Calculated properties

hexagonal S1 Se1 Sn1 [No. 186] by GW (G0W0 from PBE) => computed Eg^dir 1.482 eV
rhombohedral indium gallium oxide (InGaO3) [No. 161] by GLLB-SC => computed Eg^dir 3.721 eV [observed: InGaO3 (β-Ga2O3 type, C2/m): band gap 3.3 eV (approximate)]
trigonal Ge2 Sb1 Sc1 Te5 [No. 156] by PBE0 => computed Eg^dir 1.325 eV
monoclinic tungsten molybdenum oxide (WMoO6) [No. 6] by rVV10 => computed Eg^dir 2.380 eV
trigonal S8 Se2 Sn4 Zr1 [No. 156] by optB88-vdW => computed Eg^dir 1.067 eV
NaBr2Cl [P4/mmm] by PBE+D3(BJ) => computed Eg^dir 1.095 eV
trigonal Hg1 S2 Se2 Zn3 [No. 156] by DFT-LDA => computed Eg^dir 0.561 eV
tetragonal barium lead tin oxide (BaPbSn2O6) [No. 123], +3.6% shear strain between [100] and [001] by HSE06@PBE => computed Eg^dir 3.558 eV
orthorhombic Ag5 I2 P1 S4 [No. 38], +2% biaxial strain in the (001) plane, other dimensions held by HSE06@PBE => computed Eg^dir 2.365 eV
cubic As1 Sb1 Sr3 [No. 221], at 0.5 GPa by HSE => computed Eg^dir 0.828 eV
rhombohedral C3 Si1 [No. 160] by GGA-PBEsol => computed Eg^dir 2.921 eV
Rb6BiAs [P4/mmm], at 4.5 GPa by GGA-PBE => computed Eg^dir 0.736 eV